Computed values

We ran DFT-PBEsol on PdHf₂Si₂ in Immm, orthorhombic and found that its average DOS within approximately ±0.2 eV of the Fermi level is 0.537 states/eV per atom, its shear modulus (VRH average) is 100.6 GPa, its E_Hill is 252.8 GPa, its Poisson's ratio (Voigt–Reuss–Hill average) is 0.256, its speed of sound (longitudinal, polycrystalline) is 5.374 km/s and its polycrystalline transverse sound velocity is 3.076 km/s.
When InTlSe₂O₆F₂ in Pm, monoclinic is calculated with DFT-PBEsol (remark: doubtful: the cell and its end members may not have kept one structure), the mixing enthalpy with respect to P21/m InSeO₃F and P21/m TlSeO₃F is 6.239 meV/atom.
We ran r2SCAN+D3(BJ)-ATM on ordered Zr₀.₅Ti₂.₅O in Imm2, orthorhombic (remark: doubtful: the cell and its end members may not have kept one structure) and found that its mixing enthalpy with respect to R3̄c Zr₃O and R3̄c Ti₃O is -2.993 meV/atom.
When PdAg₅ in R32, rhombohedral is calculated with DFT-r2SCAN (remark: without LO-TO splitting), the highest phonon wavenumber at q = 0 (without LO–TO splitting) is 175 cm-1.
When Ta2WAl in P4/mmm is calculated with optB88-vdW, the formation energy from the elements is -0.11 eV/atom.
When ordered In₀.₄Ga₀.₆Sb₀.₆As₀.₄ in R3m, rhombohedral is calculated with DFT-HSE06, the formation energy from the elements is -0.26 eV/atom.
When Sn₂ZnBeAs₄ in I4̄2m, tetragonal is calculated with MACE-MPA-0 (machine-learned potential), the mean atomic volume is 24.4 Å³/atom.
We ran DFT-r2SCAN on CaCs₂Se₂ in Ibam, orthorhombic and found that its lowest zone-center optical phonon frequency (negative if imaginary) is 29.93 cm-1, its one-third of the trace of the high-frequency dielectric tensor is 3.450 and its isotropically averaged refractive index n(λ → ∞) is 1.857.
We ran DFT-PBEsol on ordered InP₀.₄As₀.₄Sb₀.₂ in Imm2, orthorhombic and found that its incompressibility is 56 GPa.
When ordered Hf₀.₈Zr₀.₂S₁.₈Te₀.₂ in P3m1, trigonal (ε_[112̄0] = -1.5%, uniaxial) is calculated with r2SCAN+D3(BJ), the lowest zone-center optical phonon frequency (negative if imaginary) is 12.57 cm-1.
When ordered RbK₀.₅Na₀.₅PtC₂ in Cm, monoclinic is calculated with r2SCANh, the mixing enthalpy with respect to P3m1 RbKPtC₂ and P3m1 RbNaPtC₂ is -0.705 meV/atom.
We ran DFT-r2SCAN on Ga₂S₂Te in I4₁md, tetragonal and found that its incompressibility is 31 GPa.